ordered P₂Se₂.₇₅S₀.₂₅ [P1]
functional: r²SCAN+D3(BJ)
mean electron effective mass: 0.99 electron masses

Mg-Ag-Bi compound Mg₄Ag₅Bi [P4/mmm], Bi-site Pb (Pb_Bi), 1 in 4
functional: DFT (r2SCAN)
remark: doubtful
density of states within about 0.4 eV of the Fermi level: 0.258 states/eV per atom

Sc-Hf-Al compound Sc₄HfAl₂ [R3̄m], (101̄1) facet, 4.1 Å film
functional: DFT (r2SCAN)
mean distance to the nearest neighbour: 2.786 Å
distance between the film's outermost nuclei: 3.277 Å
shortest distance between two atoms: 2.738 Å

Cs₃H₂F [Immm]
functional: SCAN+rVV10
remark: doubtful: it includes the strain energy of another functional's geometry
formation energy: -1.16 eV per atom

potassium gold copper arsenide (K₄AuCuAs₂) [C2/m], Au-site Mg (Mg_Au), 1 in 4
functional: DFT (r2SCAN)
remark: doubtful
net spin moment of the cell: 0.500 μB
largest spin moment on one atom: 0.043 μB

Sn2Ge5Se3Te4 [P1], neutral Se vacancy (4-fold site), 28-atom cell
functional: hybrid DFT (HSE06)
calculated gap between filled and empty levels: 0.000 eV

M-type LuTaO₄, Lu-site Bi (Bi_Lu), 1 in 4
functional: BEEF-vdW
substitution energy: 6.25 eV

In5NAs3Sb [R3m], (11-20) surface, 8.4 Å film
functional: DFT (PBEsol)
ionization potential: 4.93 eV

Ta-Pt-Al compound Ta₂PtAl₃ [P6₃/mmc]
functional: DFT (PBEsol)
lowest optical phonon at the zone centre (negative if imaginary): 81.25 cm⁻¹

Co-Ag-Zn compound CoAg₃Zn₄ [P4/mmm]
functional: DFT (r2SCAN)
volume: 14.5 Å³ per atom

ordered Sn₀.₁Si₀.₄Ge₀.₅ [Imm2], neutral Si vacancy defect (v_Si) (site 3 of 4), 30-atom cell, from the pure elements
functional: DFT (r2SCAN)
formation energy: 3.06 eV

barium gold germanide (Ba₂Au₆Ge₃) [P31m]
functional: DFT (r2SCAN)
density of states within about 0.4 eV of the Fermi level: 0.392 states/eV per atom

Bi₂STeI₂, I-site Br (Br_I) (site 2 of 2) in a sheet, 1 in 12
functional: DFT (PBEsol)
remark: doubtful
electron affinity: 4.67 eV

AuAgC4N4 [P2/c]
functional: hybrid DFT (HSE06)
calculated widest gap near the Fermi level: 4.381 eV
calculated gap between filled and empty levels: 4.381 eV

fergusonite YNbO₄, Nb-site Cu (Cu_Nb), 1 in 4
functional: vdW-DF-cx
remark: doubtful: it includes the strain energy of another functional's geometry
substitution energy: 12.01 eV

titanium molybdenum nickel silicide (Ti₃MoNi₄Si₄) [Pm]
functional: DFT (PBEsol)
density of states within about 0.4 eV of the Fermi level: 0.626 states/eV per atom